Computed values

[PBEsol on HSE06 geometries] aluminum nitride AlN, phosphorus substitutional on aluminum, charge +1, spin 1/2, about Cs symmetry, nucleus: Al with 4 N at 1.87 to 1.93 Å, 3.18 Å from the atom with the most spin (remark: this charge is never the stable one): quadrupole coupling eQVzz/h of ²⁷Al = 4.35 MHz, net spin on the atom (in its Voronoi cell) = 0.029 electrons
[HSE06 hybrid DFT] Si, substitutional tin atom neighboring interstitial silicon, μ_tot(q = +2) = 0 μB, μ_tot(q = +1) = 1 μB (remark: one charge is never the lowest (negative U)): transition level above valence band (+2/+1) = 0.73 eV, transition level below conduction band (+2/+1) = 0.41 eV
[HSE06 hybrid DFT] Ge4Se3S in P-1, carbon substitutional on germanium, ordered compound, not a random alloy, Wyckoff site 2i, 3 × Se at d_avg = 2.55 Å: emission width at 300 K (electron capture at charge +1) = 0.33 eV
[a collision-limit estimate on ωB97M-V//PBE0-D3(BJ)] gas-phase reaction [MoH5]2 → 2 MoH5 (remark: not checked against measurements; unsure, as CCSD(T) disagrees): log10 of an upper bound on the high-pressure rate constant in s⁻¹ (200 °C) = -12.2, log10 of an upper bound on the high-pressure rate constant in s⁻¹ (300 °C) = -6.7, log10 of an upper bound on the high-pressure rate constant in s⁻¹ (400 °C) = -2.9
[HISS] interstitial O in amorphous In-Ga-Zn oxide (In:Ga:Zn = 3:1:1), at a site where it rests at charge 0 as a peroxide ion, with O bonded to Zn at 2.00 Å, In at 2.19 Å, In at 2.21 Å, and O bonded to In at 2.33 Å, In at 2.42 Å, Zn at 2.50 Å, In at 2.55 Å (remark: a learned potential made the glass; not checked against measurements, and a related check on crystals missed; one site in one model): transition level below conduction band (0/-2) = 1.30 eV, transition level above valence band (0/-2) = 1.71 eV
[r2SCAN-D4//ωB97X-D3(BJ)] NiPr2⁻ formation from InCl2(NiPr2) by gas-phase DEA with loss of neutral InCl2 (remark: not checked against measurements): thermochemical threshold energy at 0 K = 1.48 eV
[PBE0-D3(BJ)//ωB97X-D3(BJ)] the gas-phase dissociative electron attachment e⁻ + Ta(SH)2 → Ta(SH) + SH⁻ (remark: not checked against measurements; a ground state's spin is unsure): thermochemical threshold energy at 0 K = 1.80 eV
[scalar-relativistic r2SCAN] an isolated pair of neutral Mo and Lu atoms, lowest electronic state found, classical scattering by the repulsive part of the potential, by centre-of-mass energy (remark: not checked against measurements): momentum-transfer cross section (at 100 eV) = 4.69 Å², momentum-transfer cross section (at 300 eV) = 3.13 Å², momentum-transfer cross section (at 1000 eV) = 1.85 Å², momentum-transfer cross section (at 3000 eV) = 1.04 Å²
[r2SCAN+rVV10] pristine Mo(110), reaction Mo(PhEt)2 → C16H19Mo* + H* (by C-H scission; Mo(PhEt)2 = bis(ethylbenzene)molybdenum) at a full inhibitor layer of bis(dimethylamino)dimethylsilane (bound by SiMe2(NMe2)2 → SiC6H17N2* + ½ H2; 2.0 per nm²), less one molecule per cell,, supercell area of 1.54 nm² (remark: not checked against measurements; a spectator ligand has slipped on or left its metal): activation barrier (from the adsorbed state) = 0.03 eV
[rev-vdW-DF2] the reaction CHNH2* → CNH2* + H* on Si/Ti-terminated Ti5Si3(0001) (remark: not checked against measurements; the program warned about an electronic state): reaction energy (each species adsorbed separately) = -0.91 eV
[r2SCAN+rVV10] a shorted capacitor of polar (Pca21) Hf0.5Zr0.5O2 (001) between W(110) electrodes, 8 cation planes thick, ordered alloy, bcc W strained to fit the film, abrupt single-domain model, polarization counted from cubic fluorite, with 1/2 O removed and 1/2 F added for each outermost cation at its top interface, polarized away from the top interface (remark: not checked against measurements): out-of-plane electric field in the film (negative if it opposes the polarization) = 2.8 MV/cm
[r2SCAN+rVV10//rev-vdW-DF2] the reaction SiH3Br* → SiH3* + Br* on Si-terminated tetragonal MoSi2(112) (remark: the same calculation in rev-vdW-DF2 missed its lab check): activation barrier from the adsorbed reactant = 0.31 eV, energy of the transition state relative to the gas-phase reactant = -0.10 eV
[HSE06 on r2SCAN+rVV10 geometries] Yb-substituted m-phase HfO2 (P21/c) with an Yb cation fraction of 18.8% and a compensating O-vacancy fraction of 4.69%, zero pressure, one Hf26Yb6O61 SQS (remark: not checked against measurements; 4f levels left out): calculated band gap (counting any defect levels) = 5.31 eV
[LAK on r2SCAN geometries] a-Ga-Zn-O (cation ratio Ga:Zn = 2:1), O atom (bonded to 2 Ga and 1 Zn at 1.83 to 2.16 Å), undefected host, quenched structure no. 1 (remark: such values missed their lab check; a learned potential made the glass): quadrupole coupling C_Q of ¹⁷O = 3.58 MHz
[r2SCAN-D4//ωB97X-D3(BJ)] the gas-phase dissociative electron attachment e⁻ + Ru(C2Me2)(CO)3 → Ru(CO)3⁻ + MeC≡CMe, C2Me2: 2-butyne (remark: not checked against measurements): thermochemical threshold energy at 0 K = 0.06 eV
[transition-state theory on HSE06-D3(BJ)//r2SCAN+rVV10 with a CCSD(T) cluster correction] a-SiO2 surface with an areal OH density of 4.1 × 10¹⁴ cm⁻², reaction O-H* + Si2H6 → O-SiH2(SiH3)* + H2 (first ligand exchange), simulation cell of area 1.45 nm² (remark: r2SCAN+rVV10 missed its lab check on barriers; one patch of a glass that a learned potential made): log10 of the rate of crossing the barrier in s⁻¹ (from the gas at 1 Torr, per free site, 100 °C) = -15.5, log10 of the rate of crossing the barrier in s⁻¹ (from the gas at 1 Torr, per free site, 200 °C) = -12.1, log10 of the rate of crossing the barrier in s⁻¹ (from the gas at 1 Torr, per free site, 300 °C) = -9.9, log10 of the rate of crossing the barrier in s⁻¹ (from the gas at 1 Torr, per free site, 400 °C) = -8.3, log10 of the rate constant of crossing the barrier in s⁻¹ (from the adsorbed state, 100 °C) = -12.8, log10 of the rate constant of crossing the barrier in s⁻¹ (from the adsorbed state, 200 °C) = -7.9
[PBE0-D3(BJ)/SMD//B3LYP-D4] attack by HF(aq) on the SiON model cluster Si(OSiH3)2(NH2)-OSiH3 with rupture of the Si–O bond, associative attack at 1 molar etchant, with 3 more water molecules included explicitly (remark: this method missed its lab check; probably overstates the barrier, as another protonated group would leave first): Gibbs energy barrier at 25 °C (largest rise from the reactants or any minimum reached first) = 41.7 kJ/mol, log10 of the Eyring rate per bond in s⁻¹ (25 °C, 1 mol/L of etchant) = 5.5
[r2SCAN+rVV10 + transition-state theory with a kT/h prefactor] O vacancy in the near-interface region of SiO2 on polar-face 4H-SiC, 3.1 Å into the amorphous SiO2 from interface 1, the Si face, (0001), of 4H-SiC against SiO2, total charge 0, reaction: Si-Si + H2O → Si-OH + H-Si (remark: one path at one site in one model; a route with other bond changes is lower; more than one step, with one saddle converged; not checked against measurements): log10 of the zero-point-corrected forward rate per second (at 125 °C) = -23.3, log10 of the zero-point-corrected forward rate per second (at 400 °C) = -8.3, log10 of the zero-point-corrected reverse rate per second (at 125 °C) = -35.2, log10 of the zero-point-corrected reverse rate per second (at 400 °C) = -15.3
[PBE0-D3(BJ)/SMD//B3LYP-D4] splitting of Si(OSiH3)3–CH3 (a cluster mimicking low-k organosilica) at the Si–C bond by H3PO4 under aqueous conditions, 1 M etchant, +3 explicit H2O, direct reaction, no adduct formed (remark: this method missed its lab check): Gibbs energy barrier at 25 °C (largest rise from the reactants or any minimum reached first) = 186.7 kJ/mol, log10 of the Eyring rate per bond in s⁻¹ (25 °C, 1 mol/L of etchant) = -19.9
[r2SCAN-D4//ωB97X-D3(BJ)] the reactant complex of the gas-phase reaction HfI4 + SiH3NHSiH3 → Hf(N(SiH3)2)I3 + HI, singlet; second reactant: a molecular model of an imide bridge; surface modeled: silicon nitride (remark: not checked against measurements): enthalpy at 298 K relative to the separated reactants = -37.1 kJ/mol
[HSE06-D3(BJ)//r2SCAN+rVV10 with a ωB97M-V cluster correction] Si3N4 (amorphous, surface NH2: 4.3 nm⁻², surface NH: 4.3 nm⁻²), etch step (*N)2SiF2 + HF(g) + H2O(g) → (*N)SiF3 + *NH + H2O(g) (HF breaking the Si-N back bond, with H2O as the proton's relay; once the site has reacted with 1 HF), fourfold-coordinated Si, initially 1.59/1.61 Å from its F neighbors and 1.73/1.75 Å from its N neighbors, 1.73 Å bond dissociates, 1.16 nm² simulation cell (remark: not checked against measurements; a better way to the gas may need less; its edge-sharing tetrahedra may be unusually reactive; one patch of a glass that a learned potential made; one site of one small amorphous model; the surface is metastable, as it has a lower form): desorption energy of the gaseous product = 0.53 eV
[DD-RSH-CAM + a hydrogenic model with r2SCAN's band mass] rhombohedral GeTe, oxygen interstitial defect (remark: a lower state may be missing; spin-orbit coupling matters here, and is left out; this method missed its lab check): transition level above valence band (0/-1) = 0.00 eV, transition level below conduction band (0/-1) = 0.55 eV, transition level above valence band (-1/-2) = 0.00 eV, transition level below conduction band (-1/-2) = 0.55 eV
[ωB97M-V//ωB97X-D3(BJ)] the gas-phase dissociative ionization e⁻ + CF3COMe → CH3C(O)CF2⁺ + F + 2 e⁻, parent molecule: 1,1,1-trifluoroacetone: thermochemical threshold energy at 0 K = 13.60 eV
[ωB97X-D3(BJ)] post-abstraction complex for MoOF4 + H → MoOF3 + HF (gas phase), 2S+1 = 2: entropy at 298 K and 1 bar relative to the separated reactants = -62.6 J/(mol K), total Hirshfeld charge on the first reactant's atoms = -0.25 e, net spin population on the first reactant's atoms = 1.00